Computed values

[LAK ΔSCF on r²SCAN geometries] Ga2O3 with an amorphous structure, Ga atom (with a share of the trapped electrons; neighbours O at 1.86, 1.97 and 1.97 Å; nearest metal Ga at 2.62 Å; 1.56 Å from the defect) at an O vacancy (charge 0; the missing O was bonded to 3 Ga; nearest metals Ga at 1.6 Å, Ga at 1.7 Å, Ga at 1.8 Å, Ga at 3.2 Å and Ga at 3.4 Å) (remark: not checked against measurements; a learned potential made the glass): core-level Ga 2p binding-energy shift (relative to its element's mean in the defect-free film) = -0.54 eV
[LAK ΔSCF on r²SCAN geometries] amorphous indium gallium zinc oxide with an atomic ratio of In:Ga:Zn = 3:2:1, Ga atom (with a share of the trapped electrons; neighbours O at 1.86, 1.89 and 1.95 Å; nearest metal Zn at 2.71 Å; 1.67 Å from the defect) at an O vacancy (charge 0; the missing O was bonded to 2 In, 1 Ga and 1 Zn; nearest metals Zn at 1.5 Å, Ga at 1.7 Å, In at 2.2 Å, In at 2.7 Å and In at 3.2 Å) (remark: not checked against measurements; a learned potential made the glass): core-level Ga 2p binding-energy shift (relative to its element's mean in the defect-free film) = -0.40 eV
[LAK ΔSCF on r²SCAN geometries] amorphous In-Ga oxide (In:Ga = 1:5), Ga atom (with a share of the trapped electrons; neighbours O at 1.80, 1.92 and 2.10 Å; nearest metal Ga at 2.45 Å; 1.82 Å from the defect) at an O vacancy holding one H (charge -1; as H on metal; the missing O was bonded to 1 In and 2 Ga; nearest metals Ga at 1.3 Å, Ga at 1.8 Å, In at 2.4 Å, Ga at 3.1 Å and Ga at 3.6 Å) (remark: not checked against measurements; a learned potential made the glass; the structure isn't a minimum in HSE06; it may ionize in a larger cell; metals trap two of the electrons, and in HSE06 such forms are almost never as stable as charge +1; without the cell's charged background, about 0.2 eV higher per unit of positive charge): core-level Ga 2p binding-energy shift (relative to its element's mean in the defect-free film) = -1.52 eV
[LAK ΔSCF on r²SCAN geometries] a-Ga-Zn-O (cation ratio Ga:Zn = 1:5), Ga atom (with a share of the trapped electrons; neighbours O at 1.83, 1.88 and 1.97 Å; nearest metal Ga at 2.42 Å; 1.53 Å from the defect) at an O vacancy (charge 0; the missing O was bonded to 2 Ga and 1 Zn; nearest metals Ga at 1.3 Å, Ga at 1.5 Å, Zn at 2.6 Å, Zn at 3.1 Å and Zn at 3.1 Å) (remark: not checked against measurements; a learned potential made the glass): core-level Ga 2p binding-energy shift (relative to its element's mean in the defect-free film) = -0.49 eV
[LAK ΔSCF on r²SCAN geometries] a-Ga-Zn-O (cation ratio Ga:Zn = 2:1), Ga atom (neighbours O at 1.90, 1.95, 1.95 and 2.01 Å; H at 1.59 Å; nearest metal Ga at 2.92 Å; 1.59 Å from the defect) at interstitial H (charge -1; as H on metal; nearest metals Ga at 1.6 Å, Zn at 2.5 Å, Zn at 3.0 Å, Zn at 3.1 Å and Zn at 3.2 Å) (remark: not checked against measurements; a learned potential made the glass; usually not the lowest form at this charge; without the cell's charged background, about 0.2 eV higher per unit of positive charge): core-level Ga 2p binding-energy shift (relative to its element's mean in the defect-free film) = -0.78 eV
[r²SCAN ΔSCF] a-In-Ga-O (cation ratio In:Ga = 2:1), Ga atom (with a share of the trapped electrons; neighbours O at 1.85, 1.85 and 1.88 Å; nearest metal In at 2.64 Å; 2.77 Å from the defect) at interstitial H (charge -1; as a hydroxyl; nearest metals In at 2.5 Å, In at 2.7 Å, In at 2.7 Å, In at 2.7 Å and In at 2.8 Å) (remark: not checked against measurements; a learned potential made the glass; metals trap two of the electrons, and in HSE06 such forms are almost never as stable as charge +1; includes a lasting rearrangement of the glass; without the cell's charged background, about 0.2 eV higher per unit of positive charge): core-level Ga 2p binding-energy shift (relative to its element's mean in the defect-free film) = -0.23 eV
[r²SCAN ΔSCF on HSE06 geometries] Al2O3 on GaN(0001), Ga atom (bonded to 3 N at 1.86 to 1.88 Å; 2.0 Å from the defect's centre; 4.1 Å into the GaN from the interface at the Ga face (0001) of GaN) at interstitial H (charge +1; 2.2 Å into the GaN from the interface at the Ga face (0001) of GaN) in a stack (remark: atoms' shifts narrowly missed their lab check; one small model of the interface; the glass has partly ordered): core-level Ga 2p binding-energy shift (relative to the mean line inside the GaN without the defect) = 1.19 eV
[r²SCAN ΔSCF] zinc-blende gallium(III) arsenide (space group F-43m), Mg_Ga–V_As complex, charge 0, atom: Ga with 3 As at 2.53 to 2.54 Å and 1 Mg at 3.15 Å, 2.0 Å from the defect (remark: such values missed their lab check, which had only other elements; one k-point can split like atoms by about 0.3 eV): core-level Ga 2p binding-energy shift (relative to the perfect crystal) = -0.28 eV, initial-state part of the Ga 2p shift (relative to the perfect crystal) = -0.12 eV, final-state (screening) part of the Ga 2p shift (relative to the perfect crystal) = -0.16 eV
[LAK ΔSCF on r²SCAN geometries] amorphous indium gallium zinc oxide with an atomic ratio of In:Ga:Zn = 3:1:1, Ga atom (neighbours O at 1.87, 1.96, 2.03 and 2.04 Å; H at 1.58 Å; nearest metal Zn at 2.93 Å; 1.58 Å from the defect) at an O vacancy holding two H (charge +2; as one H on metal and a hydroxyl; the missing O was bonded to 1 In and 2 Ga; nearest metals Ga at 1.9 Å, Ga at 2.2 Å, In at 2.8 Å, In at 3.4 Å and In at 3.5 Å) (remark: not checked against measurements; a learned potential made the glass; without the cell's charged background, about 0.2 eV higher per unit of positive charge): core-level Ga 2p binding-energy shift (relative to its element's mean in the defect-free film) = -0.27 eV
[r²SCAN ΔSCF on HSE06 geometries] HfO2/GaN(0001) stack, Ga atom (bonded to 4 N at 1.90 to 1.98 Å; 1.9 Å from the defect's centre; 1.6 Å into the GaN from the interface at the N face (000-1) of GaN) at an N dangling bond (backed by three Ga) (charge -1; 0.9 Å into the GaN from the interface at the N face (000-1) of GaN) in a stack (remark: atoms' shifts narrowly missed their lab check; one small model of the interface): core-level Ga 2p binding-energy shift (relative to the mean line inside the GaN without the defect) = -0.66 eV
[LAK ΔSCF on r²SCAN geometries] amorphous indium gallium zinc oxide with an atomic ratio of In:Ga:Zn = 2:1:1, Ga atom (with a share of the trapped electrons; neighbours O at 1.86, 1.88 and 2.03 Å; nearest metal Ga at 2.48 Å; 1.64 Å from the defect) at an O vacancy holding one H (charge -1; as H on metal; the missing O was bonded to 1 In, 2 Ga and 1 Zn; nearest metals Ga at 1.6 Å, Ga at 1.6 Å, Zn at 2.1 Å, In at 2.1 Å and In at 3.7 Å) (remark: not checked against measurements; a learned potential made the glass; it may ionize in a larger cell; metals trap two of the electrons, and in HSE06 such forms are almost never as stable as charge +1; without the cell's charged background, about 0.2 eV higher per unit of positive charge): core-level Ga 2p binding-energy shift (relative to its element's mean in the defect-free film) = -0.33 eV
[r²SCAN ΔSCF] a-In-Ga-O (cation ratio In:Ga = 1:2), Ga atom (neighbours O at 1.85, 1.85, 1.85 and 1.87 Å; nearest metal Ga at 2.94 Å; 2.57 Å from the defect) at an O vacancy (charge +2; the missing O was bonded to 3 Ga; nearest metals Ga at 2.2 Å, Ga at 2.6 Å, Ga at 2.6 Å, Ga at 3.1 Å and Ga at 3.2 Å) (remark: not checked against measurements; a learned potential made the glass; includes a lasting rearrangement of the glass; without the cell's charged background, about 0.2 eV higher per unit of positive charge): core-level Ga 2p binding-energy shift (relative to its element's mean in the defect-free film) = 0.53 eV
[r²SCAN ΔSCF] amorphous In-Ga-Zn oxide (In:Ga:Zn = 2:3:1), Ga atom (with a share of the trapped electrons; neighbours O at 1.96, 1.96 and 1.99 Å; nearest metal Zn at 2.32 Å; 2.84 Å from the defect) at interstitial H (charge -1; as a hydroxyl; nearest metals In at 2.6 Å, Ga at 2.8 Å, In at 2.9 Å, Ga at 3.0 Å and In at 3.1 Å) (remark: not checked against measurements; a learned potential made the glass; metals trap two of the electrons, and in HSE06 such forms are almost never as stable as charge +1; includes a lasting rearrangement of the glass; without the cell's charged background, about 0.2 eV higher per unit of positive charge): core-level Ga 2p binding-energy shift (relative to its element's mean in the defect-free film) = -0.54 eV
[r²SCAN ΔSCF] amorphous indium gallium zinc oxide with an atomic ratio of In:Ga:Zn = 2:1:3, Ga atom (neighbours O at 1.82, 1.83, 1.87 and 1.88 Å; nearest metal Zn at 3.15 Å), quenched sample no. 7, free of defects (remark: not checked against measurements; a learned potential made the glass): core-level Ga 2p binding-energy shift (relative to its element's mean in the defect-free film) = -0.06 eV
[HSE06 ΔSCF on r²SCAN geometries] amorphous indium gallium zinc oxide with an atomic ratio of In:Ga:Zn = 1:3:6, Ga atom (with a share of the trapped electrons; neighbours O at 1.88, 1.92 and 1.93 Å; nearest metal Zn at 2.51 Å; 1.66 Å from the defect) at an O vacancy holding one H (charge -1; as H on metal; the missing O was bonded to 1 In, 1 Ga and 2 Zn; nearest metals Zn at 1.5 Å, Ga at 1.7 Å, Zn at 2.0 Å, In at 2.6 Å and Ga at 3.5 Å) (remark: not checked against measurements; a learned potential made the glass; metals trap two of the electrons, and in HSE06 such forms are almost never as stable as charge +1; without the cell's charged background, about 0.2 eV higher per unit of positive charge): core-level Ga 2p binding-energy shift (relative to its element's mean in the defect-free film) = -0.48 eV
[HSE06 ΔSCF on r²SCAN geometries] amorphous indium gallium zinc oxide with an atomic ratio of In:Ga:Zn = 1:4:1, Ga atom (neighbours O at 1.83, 1.84 and 1.89 Å; H at 1.56 Å; nearest metal Ga at 3.12 Å; 1.5 Å from the defect) at an O vacancy holding two H (charge +2; as one H on metal and a hydroxyl; the missing O was bonded to 3 Ga; nearest metals Ga at 1.5 Å, Zn at 2.9 Å, Ga at 3.0 Å, Ga at 3.0 Å and Ga at 3.0 Å) (remark: not checked against measurements; a learned potential made the glass; includes a lasting rearrangement of the glass; without the cell's charged background, about 0.2 eV higher per unit of positive charge): core-level Ga 2p binding-energy shift (relative to its element's mean in the defect-free film) = -0.34 eV
[HSE06 ΔSCF] Al2SiO5/GaN(0001) stack, Ga atom (bonded to 3 N at 1.87 to 1.89 Å; 0.0 Å from the defect's centre; 1.2 Å into the GaN from the interface at the Ga face (0001) of GaN) at a Ga dangling bond (backed by three N) (charge +1; 1.2 Å into the GaN from the interface at the Ga face (0001) of GaN) in a stack (remark: atoms' shifts narrowly missed their lab check; one small model of the interface): core-level Ga 2p binding-energy shift (relative to the same atom without the defect) = 1.80 eV
[HSE06 ΔSCF on r²SCAN geometries] 3C-gallium(III) phosphide, Te_P center, charge +1, atom: Ga with 3 P at 2.33 Å and 1 Te at 2.64 Å, 2.6 Å from the defect (remark: such values missed their lab check, which had only other elements; one k-point can split like atoms by about 0.3 eV): core-level Ga 2p binding-energy shift (relative to the perfect crystal) = 0.54 eV
[r²SCAN ΔSCF] a-Ga-Zn-O (cation ratio Ga:Zn = 5:1), Ga atom (with a share of the trapped electrons; neighbours O at 1.86, 1.89 and 1.91 Å; nearest metal Ga at 2.40 Å; 1.43 Å from the defect) at an O vacancy with one H 2.2 Å away (charge -1; as H on metal; the missing O was bonded to 2 Ga and 1 Zn; the metals nearest to the vacant site are Ga at 1.4 Å, Ga at 1.6 Å, Zn at 2.4 Å, Ga at 2.7 Å and Zn at 3.1 Å) (remark: not checked against measurements; a learned potential made the glass; metals trap two of the electrons; without the cell's charged background, about 0.2 eV higher per unit of positive charge): core-level Ga 2p binding-energy shift (relative to its element's mean in the defect-free film) = -0.50 eV
[r²SCAN ΔSCF] amorphous In-Ga oxide (In:Ga = 1:1), Ga atom (with a share of the trapped electrons; neighbours O at 1.89, 1.89, 2.02 and 2.16 Å; nearest metal In at 2.72 Å; 1.71 Å from the defect) at an O vacancy holding one H (charge -1; as H on metal; the missing O was bonded to 1 In and 3 Ga; nearest metals In at 1.5 Å, Ga at 1.7 Å, Ga at 2.1 Å, Ga at 2.7 Å and Ga at 3.0 Å) (remark: not checked against measurements; a learned potential made the glass; metals trap two of the electrons, and in HSE06 such forms are almost never as stable as charge +1; includes a lasting rearrangement of the glass; without the cell's charged background, about 0.2 eV higher per unit of positive charge): core-level Ga 2p binding-energy shift (relative to its element's mean in the defect-free film) = -0.47 eV
[LAK ΔSCF on r²SCAN geometries] amorphous indium gallium zinc oxide with an atomic ratio of In:Ga:Zn = 10:1:1, Ga atom (neighbours O at 1.85, 1.85, 2.03 and 2.13 Å; H at 1.64 Å; nearest metal In at 3.03 Å; 1.64 Å from the defect) at an O vacancy holding one H (charge +1; as H on metal; the missing O was bonded to 3 In and 1 Ga; nearest metals Ga at 1.8 Å, In at 2.2 Å, In at 2.5 Å, In at 2.8 Å and In at 3.6 Å) (remark: not checked against measurements; a learned potential made the glass; the structure isn't a minimum in HSE06; without the cell's charged background, about 0.2 eV higher per unit of positive charge): core-level Ga 2p binding-energy shift (relative to its element's mean in the defect-free film) = 0.14 eV
[LAK ΔSCF on r²SCAN geometries] a-Ga-Zn-O (cation ratio Ga:Zn = 1:1), Ga atom (neighbours O at 1.86, 1.87, 1.88, 2.09 and 2.15 Å; nearest metal Zn at 2.90 Å; 2.61 Å from the defect) at interstitial H (charge +1; as a hydroxyl; nearest metals Ga at 2.4 Å, Zn at 2.6 Å, Zn at 2.6 Å, Ga at 2.6 Å and Zn at 2.7 Å) (remark: not checked against measurements; a learned potential made the glass; without the cell's charged background, about 0.2 eV higher per unit of positive charge): core-level Ga 2p binding-energy shift (relative to its element's mean in the defect-free film) = 0.59 eV
[r²SCAN ΔSCF on HSE06 geometries] a-Al2O3/(-201) β-Ga2O3 heterostructure, Ga atom (bonded to 5 O at 1.90 to 2.04 Å; 2.2 Å from the defect's centre; 2.3 Å into the β-Ga2O3 from the interface) at an O vacancy (charge +2; 0.8 Å into the β-Ga2O3 from the interface) in a stack (remark: atoms' shifts narrowly missed their lab check; one small model of the interface; the glass has partly ordered; includes a wider rearrangement of the stack): core-level Ga 2p binding-energy shift (relative to the same atom without the defect) = 0.89 eV
[PBEsol ΔSCF on r²SCAN geometries] MgO (magnesia) (space group Fm-3m), Ga_Mg–Ga_Mg complex, charge 0, atom: Ga with 6 O at 2.23 to 2.39 Å, part of the defect (remark: such values missed their lab check, which had only other elements): core-level Ga 2p binding-energy shift (relative to Ga on Mg's site at charge +1) = -2.15 eV